Formula, Space group, Case, Functional, Remark, Result
beta-Si3N4, P63/m, "Zn on Si's site, charge -1, spin 1/2, about Cs symmetry, nucleus: Si with 4 N at 1.65 to 1.77 Å, 3.5 Å from the atom with the most spin, mean of 2 alike", HSE06, the isotropic part lacks core polarization, eigenvalue of A(²⁹Si) closest to zero 2.95 MHz; ²⁹Si hyperfine parameter A2 (principal values ordered by magnitude) 4.06 MHz; ²⁹Si principal hyperfine coupling constant of largest magnitude 4.19 MHz
non-crystalline InGaZnO4 formed by cooling at 270 kelvin per picosecond, -, "In atom (neighbours O at 2.04, 2.09, 2.10, 2.18 and 2.33 Å; nearest metal Ga at 2.98 Å; 4.19 Å from the defect) at an O vacancy (charge +1; the missing O was bonded to 2 In and 1 Ga; nearest metals Ga at 2.0 Å, In at 2.3 Å, In at 2.6 Å, Zn at 2.8 Å and In at 3.1 Å)", LAK on r²SCAN geometries, not checked against measurements; a learned potential made the glass; the isotropic part lacks core polarization; this form is never the stable one in HSE06, Fermi contact term for ¹¹⁵In 132 MHz; A_min(¹¹⁵In) (hyperfine principal value of smallest magnitude) 129 MHz; middle eigenvalue of the In-115 hyperfine matrix (ordered by magnitude) 130 MHz; largest-magnitude eigenvalue of the In-115 hyperfine matrix 136 MHz
wurtzite ZnO, P63mc, "vacancy of Zn, charge -1, spin 1/2, about Cs symmetry, nucleus: Zn with 4 O at 1.96 to 1.98 Å, 3.56 Å from the atom with the most spin", DD-PBE0 on HSE06 geometries, -, CQ(⁶⁷Zn) -2.23 MHz; site spin magnetisation (Voronoi-cell integration) -0.001 electrons
monoclinic HfO2, -, "O-site P, charge 0, spin 1/2, on the O site with 3 Hf at a mean 2.08 Å, about C1 symmetry, nucleus: Hf with 6 O at 2.06 to 2.28 Å and 1 P at 2.45 Å, 2.45 Å from the atom with the most spin", r²SCAN on HSE06 geometries, this charge is never the stable one, site spin magnetisation (Voronoi-cell integration) 0.053 electrons
φ-AgIn2, -, -, RPBE, not checked against measurements, λe-ph 0.837; a-axis transport EPC constant 0.754; transport electron-phonon coupling constant λtr along c 0.779; ω_log 6.39 meV
free pair of neutral argon and palladium atoms, -, "most stable electronic state found, E = 0 for the dissociated atoms", scalar-relativistic PBE0, not checked against measurements, interaction energy at a separation of 0.6 Å 860.5 eV; interaction energy at a separation of 0.7 Å 517.5 eV; interaction energy at a separation of 0.8 Å 305.1 eV; interaction energy at a separation of 0.9 Å 183.3 eV; interaction energy at a separation of 1 Å 113.7 eV; interaction energy at a separation of 1.1 Å 72.60 eV
α-quartz SiO2, -, "Si-site Cr, μ_tot(q = 0) = 2 μB, μ_tot(q = -1) = 3 μB", r2SCAN, -, ΔQ (0/-1) 3.90 amu^½ Å; maximum ionic displacement between the 0 and -1 charge states 0.35 Å
wurtzite AlN alloyed with La at 16.7% of the cation sites, -, "(0001) film, biaxial strain ε = 0%, one quasi-random cation arrangement in an Al40La8N48 cell", r²SCAN+rVV10, -, "crystal volume per cation-sublattice site 23.68 Å³; c/a 1.600; mean u parameter 0.3824; σin-plane, mean (+ tensile, − compressive) 0.0 GPa"